DFT results

compound; symmetry; case; method; remark; result
Hf2Au2Al3Ga; Fmmm; -; GGA-PBEsol; -; density of states within about 0.2 eV of the Fermi level 0.381 states/eV per atom
CuCo2Sn2; Pmma, orthorhombic; +0.8% biaxial strain in the (100) plane; optB88-vdW; -; "density of states within about 0.2 eV of the Fermi level 0.692 states/eV per atom; spin polarisation near the Fermi level -18.30 %; largest spin moment on one atom 0.331 μB"
LiBSe2; I-42d; -1% uniaxial strain along [001]; MS0; -; mean electron effective mass 0.41 m_e
LaY2O4; Cmcm, orthorhombic; +0.75% biaxial strain in the (001) plane; r²SCAN; doubtful: the average over energy may be far from the value at the Fermi level itself, and can even change the other way; density of states within about 0.4 eV of the Fermi level 0.233 states/eV per atom
Co3Zn; R-3m, rhombohedral; -; r²SCAN; -; "density of states within about 0.2 eV of the Fermi level 0.581 states/eV per atom; mean Fermi velocity 4.233 10⁵ m/s; spin polarisation near the Fermi level -52.96 %; largest spin moment on one atom 1.840 μB"
In5GaTe8; I-4; +3% uniaxial strain along [001], other dimensions held; GGA-PBEsol; -; "density of states within about 0.4 eV of the Fermi level 0.305 states/eV per atom; energy relative to the unstrained cell 3.207 meV/atom; uniaxial stress, positive in tension 1.075 GPa"
Cs2TiWN4; I-4, tetragonal; -; MACE-MPA-0 (machine-learned potential); -; formation energy -0.83 eV/atom
InCrBF6; P1, triclinic; spins parallel; r²SCAN; -; calculated band gap 1.94 eV